Simulation summary

Compound  Symmetry  System  Functional  Remark  Result  experimental value
monoclinic BiKSTe  #11  -  hybrid DFT (HSE06)  -  calculated electronic band gap 1.71 eV  -
white tin (tin)  -  -  DFT (PBEsol)  -  DOS near E_F (about ±0.4 eV) 0.471 states/eV per atom  -
hexagonal Ir3Ta  #194  -  DFT (r2SCAN)  -  mass per unit volume 21.13 g/cm^3; average distance from each atom to its closest neighbor 2.740 angstrom; length of lattice vector a 5.549 angstrom; length of lattice vector c 4.465 angstrom; mean nearest-neighbour (NN) distance of tantalum for a coordination number of 12 2.768 angstrom  Ir3Ta (Pm-3m): density 20.6 g/cm³ (approximate)
RbAlAs  C2/m  -  DFT (r2SCAN)  -  E_f -0.58 eV per atom  -
tetragonal SnIn2ZnSr  #107  -  GAM  -  DOS near E_F (about ±0.4 eV) 0.373 states/eV per atom  -
cubic BiNi3  #221  -  DFT-LDA  -  E_f 0.13 eV per atom  -
SnPbSe2  -  2D sheet, two layers, turned 180°, Pb over Sn  HISS  -  DOS near E_F (about ±0.2 eV) 0.243 states/eV per atom  -
hexagonal NiCoMn6  #187  1 + 1 superlattice  BEEF-vdW  -  DOS near E_F (about ±0.4 eV) 1.371 states/eV per atom; spin polarisation near the Fermi level 1.35 %; maximum atom-resolved spin moment 0.287 μ_B  -
MgCdZnHgSe4  Pm  2 + 2 superlattice  vdW-DF-C09  doubtful  directional harmonic mean hole mass ⟨1/m_h*⟩⁻¹ 0.223 m₀  -
tetragonal CuRh2W  #139  -  DFT (r2SCAN)  -  length of lattice vector a 3.891 angstrom; length of lattice vector c 7.237 angstrom; mass per unit volume 13.74 g/cm^3; average distance from each atom to its closest neighbor 2.657 angstrom; mean nearest-neighbour (NN) distance of copper for a coordination number of 12 2.688 angstrom  -
Pb2CdSe3  Immm  -  DFT (PBEsol)  -  arithmetic mean of the Voigt and Reuss shear moduli 25.23 GPa; E_VRH 66.04 GPa; max. Γ phonon freq. (computed cell) 147.6 cm^-1; ν_H 0.309; polycrystalline longitudinal sound velocity 3.374 km/s; polycrystalline shear wave velocity 1.774 km/s  -
TiNb2Mo3  Cmmm  -  DFT-LDA  -  DOS near E_F (about ±0.4 eV) 1.059 states/eV per atom  -